PBEsol predicts that LaFe2C2 (#70) has a formation energy of -0.31 eV/atom.
r²SCAN+rVV10 predicts that P-site As (AsP) (site 3 of 4) in PtSi4P4 (#1) (25% As-doped) has a computed gap between filled and empty levels of 0.118 eV.
vdW-DF predicts that As-site Sn (SnAs) (site 1 of 2) in In3As2Sb (#186) (1 out of 12) (remark: doubtful: it includes the strain energy of another functional's geometry) has a substitution energy of 0.97 eV.
r2SCAN gives the (110) surface of TiTaNiAu (#99) (4.5 Å thick film) a density of states within about 0.2 eV of the Fermi level of 0.983 states/eV per atom.
HSE06 predicts that the (11-20) surface of rubidium calcium chloride (#161) (11.3 Å thick film) has a mean distance to the nearest neighbour of 2.796 Å, a distance between the film's outermost nuclei of 10.27 Å and a shortest distance between two atoms of 2.603 Å.
r2SCAN gives VCo2Ga (Fm-3m) a density of states within about 0.2 eV of the Fermi level of 0.297 states/eV per atom, a mean Fermi velocity of 3.378 10⁵ m/s, a spin polarisation near the Fermi level of 95.75 % and a largest spin moment on one atom of 1.113 μB.
HISS predicts that the (001) surface of Mg5Rh4Ga2 (P-1) (7.5 Å film) (remark: doubtful: it includes the strain energy of another functional's geometry) has a surface energy of 1.66 J/m2.
PET-OMat-S+D3(BJ) (machine-learned potential) gives Bi-site Sb (SbBi) in Mg2ScBiO6 (#146) (1 out of 4) a substitution energy of -2.37 eV.
HISS gives the (001) surface of TiSnS4 (#14) (12.2 Å thick film) an electron affinity of 5.31 eV.
r²SCAN+SOC gives the (10-10) surface of Y2Pt3Cu (#194) (9.4 Å thick film) a computed band gap of 0.00 eV.
r2SCAN predicts that the (10-10) surface of Pt2AuCu (#166) (8.0 Å thick film) has a mean distance to the nearest neighbour of 2.618 Å, a distance between the film's outermost nuclei of 7.378 Å and a shortest distance between two atoms of 2.464 Å.
PBEsol predicts that the (110) surface of VHfTaC3 (#107) (6.6 Å thick film) has a density of states within about 0.2 eV of the Fermi level of 0.365 states/eV per atom.